compound; system; theory; remark; ¹⁷O quadrupolar coupling constant C_Q [MHz]; EFG asymmetry parameter η
a-InGaZnO4 cooled at a rate of 3 × 10¹² K/s; "O atom (bonded to 2 In and 1 Ga; 2.71 Å from the defect) at an O vacancy holding one H (charge -1; as H on metal; the missing O was bonded to 2 In and 1 Zn; nearest metals Zn at 1.4 Å, Ga at 1.5 Å, In at 2.4 Å, Zn at 2.9 Å and Zn at 3.5 Å)"; r²SCAN; "such values missed their lab check; a learned potential made the glass; metals trap two of the electrons, and in HSE06 such forms are almost never as stable as charge +1"; 5.85; 0.30